## Co2PtPdCuSi (P-4m2), 2 + 2 superlattice
MACE-MPA-0 (machine-learned potential) results
elastic modulus C44: 24.14 GPa
Hill-averaged Poisson ratio: 0.411
aggregate compressional wave velocity VP: 4.200 km/s
transverse wave speed cT in a polycrystalline solid: 1.630 km/s
elastic Debye temperature θD: 225.0 K

## rhombohedral Nb2Co3Ru (R-3m)
PET-OMat-S (machine-learned potential) results
elastic modulus C44: 96.21 GPa
maximum zone-centre phonon frequency ω_max of the modelled cell: 340.2 cm⁻¹
Hill-averaged Poisson ratio: 0.309
aggregate compressional wave velocity VP: 6.088 km/s
transverse wave speed cT in a polycrystalline solid: 3.203 km/s
elastic Debye temperature θD: 448.5 K

## CaYSeS (P4/mmm), 1 + 1 superlattice
MACE-MPA-0 (machine-learned potential) results
elastic modulus C44: 32.85 GPa
maximum zone-centre phonon frequency ω_max of the modelled cell: 232.8 cm⁻¹
Hill-averaged Poisson ratio: 0.232
aggregate compressional wave velocity VP: 5.436 km/s
transverse wave speed cT in a polycrystalline solid: 3.209 km/s
elastic Debye temperature θD: 369.6 K

## tetragonal Pt2CuIn (I4/mmm)
SevenNet-l3i5 (machine-learned potential) results
elastic modulus C44: 52.61 GPa
Hill-averaged Poisson ratio: 0.382
aggregate compressional wave velocity VP: 3.898 km/s
transverse wave speed cT in a polycrystalline solid: 1.702 km/s
elastic Debye temperature θD: 227.5 K

## trigonal Mg2Ag3In (P-3m1)
MACE-MPA-0 (machine-learned potential) results
elastic modulus C44: 15.52 GPa
Hill-averaged Poisson ratio: 0.365
aggregate compressional wave velocity VP: 3.440 km/s
transverse wave speed cT in a polycrystalline solid: 1.584 km/s
elastic Debye temperature θD: 199.2 K

## tetragonal Sr2MgZnN (P4/mmm)
PET-MAD-S 1.6 (machine-learned potential) results
elastic modulus C44: 35.20 GPa
maximum zone-centre phonon frequency ω_max of the modelled cell: 577.9 cm⁻¹
Hill-averaged Poisson ratio: 0.230
aggregate compressional wave velocity VP: 4.720 km/s
transverse wave speed cT in a polycrystalline solid: 2.795 km/s
elastic Debye temperature θD: 318.7 K

## trigonal NbMo2 (P-3m1)
SevenNet-0 (machine-learned potential) results
elastic modulus C44: 38.69 GPa
maximum zone-centre phonon frequency ω_max of the modelled cell: 154.8 cm⁻¹
Hill-averaged Poisson ratio: 0.413
aggregate compressional wave velocity VP: 5.579 km/s
transverse wave speed cT in a polycrystalline solid: 2.151 km/s
elastic Debye temperature θD: 284.3 K

## hexagonal Mg2NiAl (P63/mmc)
MACE-MPA-0 (machine-learned potential) results
elastic modulus C44: 46.84 GPa
maximum zone-centre phonon frequency ω_max of the modelled cell: 324.2 cm⁻¹
Hill-averaged Poisson ratio: 0.257
aggregate compressional wave velocity VP: 6.213 km/s
transverse wave speed cT in a polycrystalline solid: 3.552 km/s
elastic Debye temperature θD: 459.3 K

## Y3Ru2Cd (P4/mmm)
PET-OMAD-S (machine-learned potential) results
elastic modulus C44: 35.60 GPa
maximum zone-centre phonon frequency ω_max of the modelled cell: 212.5 cm⁻¹
Hill-averaged Poisson ratio: 0.313
aggregate compressional wave velocity VP: 4.192 km/s
transverse wave speed cT in a polycrystalline solid: 2.187 km/s
elastic Debye temperature θD: 264.3 K

## rhombohedral FeCoPd3 (R3m)
EAM (force field) results
elastic modulus C44: 50.64 GPa
maximum zone-centre phonon frequency ω_max of the modelled cell: 250.7 cm⁻¹
Hill-averaged Poisson ratio: 0.358
aggregate compressional wave velocity VP: 4.984 km/s
transverse wave speed cT in a polycrystalline solid: 2.342 km/s
elastic Debye temperature θD: 329.1 K

## trigonal SiGeS4 (P-3m1), 1 + 1 superlattice
PET-OMAD-S+D3(BJ) (machine-learned potential) results
elastic modulus C44: 14.80 GPa
Hill-averaged Poisson ratio: 0.246

## tetragonal CuHg2GaS4 (I-42m)
SevenNet-0 (machine-learned potential) results
elastic modulus C44: 27.29 GPa
maximum zone-centre phonon frequency ω_max of the modelled cell: 294.3 cm⁻¹
Hill-averaged Poisson ratio: 0.351
aggregate compressional wave velocity VP: 3.751 km/s
transverse wave speed cT in a polycrystalline solid: 1.798 km/s
elastic Debye temperature θD: 212.4 K

## tetragonal Hg2OTe (I-42d)
SevenNet-l3i5 (machine-learned potential) results
remark: doubtful: it relaxed to a cell whose proportions differ from the given one's by over 8%
elastic modulus C44: 6.69 GPa
maximum zone-centre phonon frequency ω_max of the modelled cell: 352.9 cm⁻¹
Hill-averaged Poisson ratio: 0.456
aggregate compressional wave velocity VP: 2.775 km/s
transverse wave speed cT in a polycrystalline solid: 0.786 km/s
elastic Debye temperature θD: 90.61 K

## Mg4RhNi2Ag (R-3m)
PET-OMat-S (machine-learned potential) results
elastic modulus C44: 21.65 GPa
maximum zone-centre phonon frequency ω_max of the modelled cell: 295.8 cm⁻¹
Hill-averaged Poisson ratio: 0.386
aggregate compressional wave velocity VP: 4.497 km/s
transverse wave speed cT in a polycrystalline solid: 1.938 km/s
elastic Debye temperature θD: 262.1 K

## HfSc2Au (P4/mmm)
PET-OMat-S (machine-learned potential) results
elastic modulus C44: 56.24 GPa
maximum zone-centre phonon frequency ω_max of the modelled cell: 201.2 cm⁻¹
Hill-averaged Poisson ratio: 0.308
aggregate compressional wave velocity VP: 3.805 km/s
transverse wave speed cT in a polycrystalline solid: 2.005 km/s
elastic Debye temperature θD: 240.3 K

## Al3SbTe2 (I4/mmm)
PET-OMAD-S (machine-learned potential) results
elastic modulus C44: 29.21 GPa
maximum zone-centre phonon frequency ω_max of the modelled cell: 209.3 cm⁻¹
Hill-averaged Poisson ratio: 0.281
aggregate compressional wave velocity VP: 4.463 km/s
transverse wave speed cT in a polycrystalline solid: 2.465 km/s
elastic Debye temperature θD: 285.1 K

## tetragonal MnCoZn2 (P4/mmm)
MACE-MPA-0 (machine-learned potential) results
elastic modulus C44: 89.61 GPa
Hill-averaged Poisson ratio: 0.334

## tetragonal Ti2MoCo (P4/mmm)
MACE-MPA-0 (machine-learned potential) results
elastic modulus C44: 34.14 GPa
maximum zone-centre phonon frequency ω_max of the modelled cell: 279.0 cm⁻¹
Hill-averaged Poisson ratio: 0.383
aggregate compressional wave velocity VP: 5.465 km/s
transverse wave speed cT in a polycrystalline solid: 2.383 km/s
elastic Debye temperature θD: 328.8 K

## tetragonal ZrPtCuIn (P42/mmc)
MACE-MPA-0 (machine-learned potential) results
elastic modulus C44: 67.08 GPa
maximum zone-centre phonon frequency ω_max of the modelled cell: 175.9 cm⁻¹
Hill-averaged Poisson ratio: 0.369
aggregate compressional wave velocity VP: 4.196 km/s
transverse wave speed cT in a polycrystalline solid: 1.914 km/s
elastic Debye temperature θD: 246.2 K

## CoNiIr4Si4 (P-3m1), 1 + 1 superlattice
MACE-MPA-0 (machine-learned potential) results
elastic modulus C44: 74.69 GPa
Hill-averaged Poisson ratio: 0.327
aggregate compressional wave velocity VP: 5.078 km/s
transverse wave speed cT in a polycrystalline solid: 2.574 km/s
elastic Debye temperature θD: 359.5 K

## trigonal SrCaAg2As2 (P-3m1)
GGA-PBEsol results
elastic modulus C44: 29.84 GPa
Hill-averaged Poisson ratio: 0.259
aggregate compressional wave velocity VP: 4.182 km/s
transverse wave speed cT in a polycrystalline solid: 2.385 km/s
elastic Debye temperature θD: 278.0 K

## hexagonal Mn3Ni (P-6m2)
MEAM (force field) results
elastic modulus C44: 36.73 GPa
maximum zone-centre phonon frequency ω_max of the modelled cell: 243.0 cm⁻¹
Hill-averaged Poisson ratio: 0.356
aggregate compressional wave velocity VP: 5.219 km/s
transverse wave speed cT in a polycrystalline solid: 2.468 km/s
elastic Debye temperature θD: 360.2 K

## tetragonal Co3Pt (I4/mmm)
EAM (force field) results
elastic modulus C44: 89.54 GPa
Hill-averaged Poisson ratio: 0.373
aggregate compressional wave velocity VP: 4.536 km/s
transverse wave speed cT in a polycrystalline solid: 2.041 km/s
elastic Debye temperature θD: 300.4 K

## trigonal ZrNiAuAl (P-3m1)
PET-OMat-S (machine-learned potential) results
elastic modulus C44: 56.59 GPa
Hill-averaged Poisson ratio: 0.325
aggregate compressional wave velocity VP: 4.763 km/s
transverse wave speed cT in a polycrystalline solid: 2.424 km/s
elastic Debye temperature θD: 316.1 K

## tetragonal Cr4In (I4/m)
PET-OMat-S (machine-learned potential) results
remark: not the ground state
elastic modulus C44: 62.33 GPa
maximum zone-centre phonon frequency ω_max of the modelled cell: 292.1 cm⁻¹
Hill-averaged Poisson ratio: 0.349
aggregate compressional wave velocity VP: 5.719 km/s
transverse wave speed cT in a polycrystalline solid: 2.757 km/s
elastic Debye temperature θD: 389.8 K

## tetragonal HfNbMn2 (P4/mmm)
PET-OMat-S (machine-learned potential) results
elastic modulus C44: 46.07 GPa
maximum zone-centre phonon frequency ω_max of the modelled cell: 256.0 cm⁻¹
Hill-averaged Poisson ratio: 0.329
aggregate compressional wave velocity VP: 4.960 km/s
transverse wave speed cT in a polycrystalline solid: 2.507 km/s
elastic Debye temperature θD: 338.7 K

## Au2In2Bi (P-3m1)
PET-MAD-S 1.6 (machine-learned potential) results
elastic modulus C44: 13.07 GPa
maximum zone-centre phonon frequency ω_max of the modelled cell: 133.3 cm⁻¹
Hill-averaged Poisson ratio: 0.424
aggregate compressional wave velocity VP: 2.725 km/s
transverse wave speed cT in a polycrystalline solid: 0.989 km/s
elastic Debye temperature θD: 114.6 K

## hexagonal TiCu2 (P6/mmm)
PET-OMat-S (machine-learned potential) results
elastic modulus C44: 37.57 GPa
maximum zone-centre phonon frequency ω_max of the modelled cell: 236.0 cm⁻¹
Hill-averaged Poisson ratio: 0.306
aggregate compressional wave velocity VP: 5.450 km/s
transverse wave speed cT in a polycrystalline solid: 2.884 km/s
elastic Debye temperature θD: 405.9 K

## Mg2Ag2AsP (P4/nmm), 2 + 2 superlattice
PET-OMAD-S (machine-learned potential) results
elastic modulus C44: 27.52 GPa
Hill-averaged Poisson ratio: 0.323
aggregate compressional wave velocity VP: 4.537 km/s
transverse wave speed cT in a polycrystalline solid: 2.322 km/s
elastic Debye temperature θD: 295.8 K

## hexagonal BaSrAu2Si2 (P-6m2), 1 + 1 superlattice
SevenNet-l3i5 (machine-learned potential) results
elastic modulus C44: 21.25 GPa
Hill-averaged Poisson ratio: 0.347
aggregate compressional wave velocity VP: 3.469 km/s
transverse wave speed cT in a polycrystalline solid: 1.680 km/s
elastic Debye temperature θD: 188.6 K

## tetragonal LaYMgGa (P4mm)
PET-OMat-S (machine-learned potential) results
elastic modulus C44: 37.07 GPa
maximum zone-centre phonon frequency ω_max of the modelled cell: 197.6 cm⁻¹
Hill-averaged Poisson ratio: 0.288
aggregate compressional wave velocity VP: 3.763 km/s
transverse wave speed cT in a polycrystalline solid: 2.052 km/s
elastic Debye temperature θD: 227.0 K

## Cd2Hg2SeTe3 (P3m1), 2 + 2 superlattice
SevenNet-l3i5+D3(BJ) (machine-learned potential) results
elastic modulus C44: 8.95 GPa
maximum zone-centre phonon frequency ω_max of the modelled cell: 156.4 cm⁻¹
Hill-averaged Poisson ratio: 0.385
aggregate compressional wave velocity VP: 2.788 km/s
transverse wave speed cT in a polycrystalline solid: 1.207 km/s
elastic Debye temperature θD: 125.9 K